Simulation summary

- interstitial oxygen in an a-HfO$_2$ stack contacted on both sides by TiN(001) electrodes, 3.2 Å inside the electrode from interface 1, 8.6×10¹³ per cm²: GGA-PBEsol (remark: one site in one model; not checked against measurements) formation energy at the Fermi energy of the electrode, using the O$_2$ molecule as the chemical potential reference 1.55 eV
- interstitial C in a stack with an a-Al$_2$O$_3$ dielectric and Mo(110) top and bottom electrodes, 1.3 Å from the electrode's outer plane at interface 1, 8.9×10¹³ per cm²: HSE (remark: one site in one model; includes a wider rearrangement of the stack; not checked against measurements) formation energy at the electrode's Fermi level (against graphite) 0.16 eV
- single missing O atom in a stack of amorphous ZrO$_2$ between two TiN(001) electrodes with 5.2 further O atoms per nm², 2.0 Å from the electrode's outer plane at interface 2, at a site bonded to 1 Ti + 2 Zr, 8.6×10¹³ per cm²: r²SCAN (remark: one site in one model; the defect moves or rebonds away from this site; includes another atom's leaving its site; includes a wider rearrangement of the stack; not checked against measurements) formation energy at the Fermi energy of the electrode, using the O$_2$ molecule as the chemical potential reference 1.66 eV, E(O in the electrode on an inner N site, that N displaced towards or into the interface) − E(O at this site) 1.47 eV, ΔE$_{scav}$ for O from this site into a N vacancy already present in the electrode (< 0 favourable) -3.08 eV, reaction energy for moving this site's oxygen atom to the nearer interface (negative = exothermic) 0.03 eV
- N vacancy in a stack of orthorhombic Hf0.5Zr0.5O2 between TiN(111) electrodes, 1.2 Å inside the electrode from interface 1, at a site bonded to 6 Ti, 6.3×10¹³ per cm²: GGA-PBEsol (remark: one site in one model; not checked against measurements) formation energy at the Fermi energy of the electrode, using the N$_2$ molecule as the chemical potential reference 3.31 eV